Bi2O2Se (C2/c, No. 15), (001) surface, film thickness 5.7 Å by DFT (PBEsol) → electron affinity 4.25 eV
InAl2As3 (Cc, No. 9), (010) surface, film thickness 18.5 Å by HSE06 hybrid DFT → electron affinity 3.93 eV
MgBiS2Br (C2/m), (100) surface, 6.3 Å film by r2SCAN meta-GGA → electron affinity 3.90 eV
ceria (CeO2), (311) surface, film thickness 9.8 Å by DFT (PBEsol) → electron affinity 3.38 eV; vs measured: CeO2 (Fm-3m): electron affinity = 4 eV (from conduction band minimum versus vacuum)
SrGeN2 (P21/c), (001) surface, 5.2 Å film by r2SCAN+SOC → electron affinity 1.67 eV
Sb2S3, sheet by DFT-LDA → electron affinity 4.51 eV
Bi2Te3, point defect V_Te^{0} (site 3 of 3) in a sheet, periodic cell with 30 atoms by HSE06 hybrid DFT → electron affinity 4.01 eV
AuGaSe2 (P4_2/m, No. 84), (101) surface, film thickness 17.6 Å by r2SCAN meta-GGA → electron affinity 3.91 eV
K2PuCl6 (C2/m, No. 12), (110) surface, film thickness 5.9 Å by DFT (PBEsol) → electron affinity 5.53 eV
Ag2PdSnF8 (P-1, No. 2), (110) surface, film thickness 11.2 Å by DFT (PBEsol) → electron affinity 5.74 eV
AuHS (Aem2, No. 39), sheet, 3-layer by r2SCAN+D3(BJ) → electron affinity 2.76 eV
Ca4FeO5 (I4/m), (110) surface, 10.4 Å film by HSE06 hybrid DFT (remark: doubtful) → electron affinity 0.88 eV
NbO2I (Pnma), sheet, 1 layer by TASK → electron affinity 4.58 eV
Sr5N2S2 (C2/m, No. 12), (110) surface, film thickness 13.4 Å by r2SCAN+D3(BJ)+SOC → electron affinity 2.17 eV
YMoN3 (P21/m), (110) surface, 11.9 Å film by r2SCAN meta-GGA → electron affinity 3.98 eV
Na2CrO4 (I-42m, No. 121), (100) surface, film thickness 11.0 Å by DFT (PBEsol) → electron affinity 3.90 eV
YHBrI (R3m), sheet, 2 layers by HSEsol (remark: doubtful) → electron affinity 2.78 eV
KAgSe (P4/nmm, No. 129), (100) surface, film thickness 17.8 Å by TM → electron affinity 3.07 eV
Sr2YSbO6 (R-3, No. 148), (11-20) surface, film thickness 11.7 Å by rVV10 → electron affinity 3.38 eV
HgGa2Po4 (I-42m, No. 121), (101) surface, film thickness 11.0 Å by r2SCAN meta-GGA → electron affinity 4.15 eV
K4AgCl5 (I4, No. 79), (100) surface, film thickness 9.5 Å by DFT (PBEsol) → electron affinity 1.95 eV
Ba2Se3 (I4_1md, No. 109), (110) surface, film thickness 10.7 Å by rev-vdW-DF2 → electron affinity 3.72 eV
Hg3S2Te (Cc, No. 9), (010) surface, film thickness 19.4 Å by HSE06 hybrid DFT → electron affinity 4.90 eV
MgCdZn3Te5, (010) film, about 9 Å thick (on the ordered crystal's own axes), with Se for the outermost Te by optPBE-vdW → electron affinity 4.05 eV
ZnGa4As4S (R3m, No. 160), (11-20) surface, film thickness 4.0 Å by r2SCAN meta-GGA → electron affinity 3.57 eV
ordered Hf0.6Ti0.4Se1.6Te0.4, sheet by HSE12s → electron affinity 5.02 eV
ordered Hg0.5Zn0.5S, (11-20) film, with a thickness of about 8 Å, orientation given in the ordered crystal's own axes by PBEsol+D3(BJ) → electron affinity 4.46 eV
NaBaHgBi (F-43m), (110) surface, 5.7 Å film by HSE06 hybrid DFT → electron affinity 2.22 eV
RbNa2TaSe4 (I-42m), (100) surface, 3.8 Å film by DFT (PBEsol) → electron affinity 3.39 eV
Mg2ZnSSe2 (Cmc21), (100) surface, 18.5 Å film by DFT-LDA → electron affinity 3.83 eV
BaPdO3 (P6_3mc, No. 186), (10-10) surface, film thickness 9.8 Å by HSE06 hybrid DFT → electron affinity 1.62 eV
CoC4N2H4Cl2, point defect N_C^{0} in a sheet, periodic cell with 26 atoms by DFT (PBEsol) (remark: doubtful) → electron affinity 4.08 eV